- TiBr2 in P-3m1: r2SCAN+U+rVV10 mass density 4.23 g/cc, signed distance to the hull of all other phases (positive above) -86 meV atom⁻¹ [lab value: density = 4.66 g/cm³ (CdI2 type, X-ray diffraction)]